DFT results

r²SCAN predicts that SnSi3 in R-3m (+3% biaxial strain in the (0001) plane, other dimensions held) has a mean distance to the nearest neighbour of 2.455 Å, a shortest distance from Si to its first shell of neighbours of 2.365 Å and a longest distance from Si to its first shell of neighbours of 2.631 Å.
RPA@r2SCAN gives MgTi2W in P4/mmm an energy of formation of 0.1 eV per atom.
GGA-PBEsol gives GdLaON in P2/m a Poisson's ratio (Hill average) of 0.255, a longitudinal speed of sound in a polycrystal of 5.533 km/s, a transverse speed of sound in a polycrystal of 3.174 km/s and an elastic Debye temperature of 418.4 K.
r²SCAN predicts that RhNiSi4 in R-3m has a density of 5.425 g/cm³, a mean distance to the nearest neighbour of 2.357 Å, a lattice constant a of 3.888 Å, a lattice constant c of 19.22 Å and a mean distance from the Rh site to its 8 nearest neighbours of 2.416 Å.